DFT results

## amorphous In-Ga-Zn-O (In:Ga:Zn = 5:1:6), Zn atom (neighbours O at 1.90, 1.93 and 1.93 Å; H at 1.71 Å; nearest metal In at 2.95 Å; 1.71 Å from the defect) at an O vacancy holding one H (charge -1; as H on metal; the missing O was bonded to 2 In and 2 Zn; nearest metals Zn at 1.9 Å, In at 2.1 Å, In at 2.1 Å, Zn at 2.5 Å and In at 3.2 Å)
HSE06 on r²SCAN geometries results
remark: such values missed their lab check; a learned potential made the glass; it may ionize in a larger cell; metals trap two of the electrons, and in HSE06 such forms are almost never as stable as charge +1
⁶⁷Zn quadrupole coupling constant (C_Q): 20.0 MHz
EFG asymmetry parameter η: 0.75

## antipolar orthorhombic (Pbca) ZrO2 with Be on 6.25% of the cation sites and compensating vacancies on 3.12% of the O sites, stress-free, one quasi-random Zr30Be2O62 cell
r²SCAN+rVV10 results
V/N_cation: 33.66 Å3